* Sn in place of Ga with additional F near the interface of amorphous SiO<sub>2</sub> atop amorphous InGaZnO<sub>4</sub> in model 2, 6.3 angstroms inside the InGaZnO<sub>4</sub> (amorphous) from interface 1: HSE06 (remark: one site in one model; includes a wider rearrangement of the stack; not checked against measurements) passivation reaction energy (negative if exothermic) exchanging atoms with F2 molecules (Fermi level at mid-gap of amorphous InGaZnO4) -1.98 eV, passivation reaction energy (negative if exothermic) from HF, releasing 1/2 H2 (Fermi level at mid-gap of amorphous InGaZnO4) 0.92 eV